First-principles data

Formula & System & Method & Remark & Result \\
\hline
a-Ga-Zn-O (cation ratio Ga:Zn = 1:5) & O atom (neighbours Zn at 1.96 Å (which has 4 O), Zn at 1.99 Å (3 O), Zn at 2.06 Å (4 O), Zn at 2.10 Å (5 O); 2.49 Å from the defect) at an O vacancy (charge 0; the missing O was bonded to 1 Ga and 2 Zn; nearest metals Zn at 1.6 Å, Zn at 1.6 Å, Ga at 1.6 Å, Zn at 3.2 Å and Zn at 3.4 Å) & r2SCAN with a full core hole & such values missed their lab check; a learned potential made the glass & O K-edge absorption onset shift relative to the same atom without the defect -0.36 eV; defect-induced shift of the same atom's O K-edge absorption centroid -0.16 eV \\
amorphous In-Zn oxide (In:Zn = 1:1) & O atom (neighbours Zn at 1.93 Å (which has 4 O), Zn at 2.04 Å (4 O), In at 2.21 Å (5 O), In at 2.47 Å (6 O); 2.46 Å from the defect) at an O vacancy (charge 0; the missing O was bonded to 2 In and 2 Zn; nearest metals Zn at 1.7 Å, In at 1.8 Å, In at 2.1 Å, Zn at 2.3 Å and Zn at 3.0 Å) & LAK with a full core hole on r2SCAN geometries & such values missed their lab check; a learned potential made the glass & O K-edge absorption onset shift relative to the same atom without the defect -0.14 eV; defect-induced shift of the same atom's O K-edge absorption centroid -0.17 eV \\
amorphous InGaZnO4 (cooled at 3 K/ps) & O atom (neighbours Zn at 1.99 Å (which has 4 O), In at 2.04 Å (4 O), In at 2.10 Å (5 O); 2.31 Å from the defect) at an O vacancy (charge +2; the missing O was bonded to 2 In, 1 Ga and 1 Zn; nearest metals In at 2.3 Å, Zn at 2.4 Å, In at 2.4 Å, Ga at 2.7 Å and Zn at 3.2 Å) & r2SCAN with a full core hole & such values missed their lab check; a learned potential made the glass & O K-edge absorption onset shift relative to the same atom without the defect -0.94 eV; defect-induced shift of the same atom's O K-edge absorption centroid -0.19 eV \\
a-Ga-Zn-O (cation ratio Ga:Zn = 2:1) & O atom (of a hydroxyl; neighbours Ga at 1.88 Å (which has 5 O), Zn at 1.90 Å (4 O); H at 0.989 Å; 0.99 Å from the defect) at interstitial H (charge +1; as a hydroxyl; nearest metals Ga at 2.4 Å, Zn at 2.5 Å, Zn at 2.6 Å, Ga at 2.7 Å and Ga at 3.0 Å) & LAK with a full core hole on r2SCAN geometries & such values missed their lab check; a learned potential made the glass; includes a lasting rearrangement of the glass & O K-edge absorption onset shift relative to the same atom without the defect 1.46 eV; defect-induced shift of the same atom's O K-edge absorption centroid 1.18 eV \\
amorphous indium gallium zinc oxide with an atomic ratio of In:Ga:Zn = 3:2:1 & O atom (neighbours Ga at 1.81 Å (which has 4 O), Ga at 1.88 Å (5 O), In at 2.10 Å (6 O); 3.44 Å from the defect) at an O vacancy (charge 0; the missing O was bonded to 3 In and 1 Ga; nearest metals In at 1.9 Å, In at 2.1 Å, In at 2.4 Å, Ga at 2.4 Å and Ga at 3.7 Å) & LAK with a full core hole on r2SCAN geometries & such values missed their lab check; a learned potential made the glass; it may ionize in a larger cell & O K-edge absorption onset shift relative to the same atom without the defect -0.10 eV; defect-induced shift of the same atom's O K-edge absorption centroid 0.11 eV \\
a-Ga-Zn-O (cation ratio Ga:Zn = 1:2) & O atom (neighbours Zn at 1.82 Å (which has 3 O), Zn at 1.93 Å (4 O), Zn at 1.95 Å (5 O); 3.61 Å from the defect) at an O vacancy (charge +2; the missing O was bonded to 2 Ga and 2 Zn; nearest metals Zn at 2.1 Å, Ga at 2.5 Å, Ga at 2.6 Å, Ga at 2.6 Å and Zn at 2.7 Å) & r2SCAN with half a core hole & such values missed their lab check; a learned potential made the glass & O K-edge absorption onset shift relative to the same atom without the defect -0.21 eV; defect-induced shift of the same atom's O K-edge absorption centroid 0.51 eV \\
amorphous indium gallium zinc oxide with an atomic ratio of In:Ga:Zn = 2:3:1 & O atom (of those within 4 Å) whose 1s level changes most at an O vacancy (charge 0) & LAK with a full core hole on r2SCAN geometries & such values missed their lab check; a learned potential made the glass; some sites may ionize in a larger cell; some sites include a lasting rearrangement of the glass & mean shift of the O K-edge absorption onset for the 3 sites coordinated by 3 In and 1 Zn, relative to the same atom in the defect-free structure -0.46 eV; mean shift of the O K-edge absorption onset for the 5 sites coordinated by 1 In and 2 Ga, relative to the same atom in the defect-free structure -0.43 eV; edge-onset shift of the O K-edge X-ray absorption, same atom with versus without the defect, mean over 4 sites bonded to 1 In, 1 Ga and 1 Zn -0.05 eV; ⟨ΔE_centroid⟩ (O K-edge XAS, same atom with defect minus without, mean over 32 sites) -0.06 eV; O K-edge absorption centroid shift relative to the same atom without the defect, minimum over 32 sites -0.83 eV; shift in the center of gravity of the O K-edge absorption spectrum relative to the same atom in the defect-free structure, highest value among 32 sites 0.52 eV \\
a-Ga-Zn-O (cation ratio Ga:Zn = 5:1) & O atom (neighbours Ga at 1.91 Å (which has 4 O), Zn at 2.03 Å (4 O), Ga at 2.13 Å (5 O), Ga at 2.21 Å (5 O); 3.1 Å from the defect) at an O vacancy (charge +2; the missing O was bonded to 2 Ga and 1 Zn; nearest metals Zn at 2.2 Å, Ga at 2.4 Å, Ga at 2.9 Å, Zn at 3.3 Å and Ga at 3.3 Å) & r2SCAN with half a core hole & such values missed their lab check; a learned potential made the glass; includes a lasting rearrangement of the glass & O K-edge absorption onset shift relative to the same atom without the defect -0.21 eV; defect-induced shift of the same atom's O K-edge absorption centroid -0.32 eV \\
a-In-Zn-O (cation ratio In:Zn = 1:2) & O atom (neighbours In at 2.05 Å (which has 4 O), In at 2.20 Å (6 O), In at 2.45 Å (6 O), In at 2.49 Å (6 O); 2.19 Å from the defect) at an O vacancy (charge +2; the missing O was bonded to 2 In and 2 Zn; nearest metals In at 2.2 Å, Zn at 2.2 Å, In at 2.3 Å, Zn at 2.8 Å and Zn at 3.4 Å) & LAK with a full core hole on r2SCAN geometries & such values missed their lab check; a learned potential made the glass & O K-edge absorption onset shift relative to the same atom without the defect -1.23 eV; defect-induced shift of the same atom's O K-edge absorption centroid -0.38 eV \\
amorphous indium gallium zinc oxide with an atomic ratio of In:Ga:Zn = 2:1:1 & O atom (neighbours Ga at 1.89 Å (which has 3 O), Zn at 1.98 Å (4 O), In at 2.09 Å (5 O); 2.6 Å from the defect) at an O vacancy (charge 0; the missing O was bonded to 2 In and 1 Ga; nearest metals Ga at 1.6 Å, In at 1.7 Å, In at 2.2 Å, Zn at 3.8 Å and In at 3.9 Å) & r2SCAN with a full core hole & such values missed their lab check; a learned potential made the glass & O K-edge absorption onset shift relative to the same atom without the defect -0.98 eV; defect-induced shift of the same atom's O K-edge absorption centroid -0.07 eV \\
amorphous In-Ga-Zn oxide (In:Ga:Zn = 4:1:1) & O atom (neighbours Ga at 1.82 Å (which has 4 O), In at 2.10 Å (4 O), In at 2.14 Å (5 O); 2.39 Å from the defect) at an O vacancy (charge 0; the missing O was bonded to 2 In and 1 Ga; nearest metals Ga at 1.6 Å, In at 1.8 Å, In at 2.5 Å, In at 3.3 Å and In at 3.5 Å) & LAK with a full core hole on r2SCAN geometries & such values missed their lab check; a learned potential made the glass & O K-edge absorption onset shift relative to the same atom without the defect -0.26 eV; defect-induced shift of the same atom's O K-edge absorption centroid -0.24 eV \\
amorphous In-Ga-Zn oxide (In:Ga:Zn = 10:1:1) & O atom (of a hydroxyl; neighbours In at 2.01 Å (which has 5 O), In at 2.16 Å (6 O), In at 2.49 Å (5 O); H at 1.043 Å; 1.04 Å from the defect) at interstitial H (charge +1; as a hydroxyl; nearest metals In at 2.5 Å, In at 2.6 Å, In at 2.6 Å, In at 2.7 Å and In at 3.2 Å) & LAK with a full core hole on r2SCAN geometries & such values missed their lab check; a learned potential made the glass & O K-edge absorption onset shift relative to the same atom without the defect 1.85 eV; defect-induced shift of the same atom's O K-edge absorption centroid 1.28 eV \\
amorphous indium gallium zinc oxide with an atomic ratio of In:Ga:Zn = 1:3:2 & O atom (of a hydroxyl; neighbours Zn at 2.01 Å (which has 4 O), In at 2.21 Å (5 O), Zn at 2.23 Å (4 O); H at 0.971 Å; 0.97 Å from the defect) at interstitial H (charge +1; as a hydroxyl; nearest metals Zn at 2.4 Å, In at 2.5 Å, Zn at 2.6 Å, Ga at 2.8 Å and Zn at 3.5 Å) & LAK with a full core hole on r2SCAN geometries & such values missed their lab check; a learned potential made the glass & O K-edge absorption onset shift relative to the same atom without the defect 2.26 eV; defect-induced shift of the same atom's O K-edge absorption centroid 0.80 eV \\
amorphous Ga-Zn oxide (Ga:Zn = 1:1) & O atom (neighbours Ga at 1.82 Å (which has 4 O), Ga at 1.90 Å (3 O), Zn at 1.96 Å (4 O); 3.5 Å from the defect) at an O vacancy (charge 0; the missing O was bonded to 3 Ga; nearest metals Ga at 1.5 Å, Ga at 1.9 Å, Ga at 2.1 Å, Zn at 3.2 Å and Zn at 3.6 Å) & LAK with a full core hole on r2SCAN geometries & such values missed their lab check; a learned potential made the glass; includes a lasting rearrangement of the glass & O K-edge absorption onset shift relative to the same atom without the defect -0.41 eV; defect-induced shift of the same atom's O K-edge absorption centroid 0.00 eV \\
a-In-Ga-O (cation ratio In:Ga = 1:5) & O atom (neighbours Ga at 1.82 Å (which has 4 O), Ga at 1.85 Å (4 O), Ga at 1.91 Å (4 O); 2.44 Å from the defect) at an O vacancy (charge +2; the missing O was bonded to 3 Ga; nearest metals Ga at 2.1 Å, Ga at 2.4 Å, Ga at 3.0 Å, Ga at 3.1 Å and Ga at 3.6 Å) & r2SCAN with half a core hole & such values missed their lab check; a learned potential made the glass; includes a lasting rearrangement of the glass & O K-edge absorption onset shift relative to the same atom without the defect 0.37 eV; defect-induced shift of the same atom's O K-edge absorption centroid -0.03 eV \\
amorphous indium gallium zinc oxide with an atomic ratio of In:Ga:Zn = 2:1:3 & O atom (neighbours Ga at 2.01 Å (which has 4 O), Ga at 2.01 Å (4 O), Zn at 2.06 Å (4 O), Zn at 2.14 Å (4 O); 2.21 Å from the defect) at an O vacancy (charge +2; the missing O was bonded to 1 In, 1 Ga and 2 Zn; nearest metals Zn at 2.1 Å, Zn at 2.2 Å, In at 2.4 Å, Ga at 2.5 Å and In at 3.0 Å) & LAK with a full core hole on r2SCAN geometries & such values missed their lab check; a learned potential made the glass & O K-edge absorption onset shift relative to the same atom without the defect -0.02 eV; defect-induced shift of the same atom's O K-edge absorption centroid -0.61 eV \\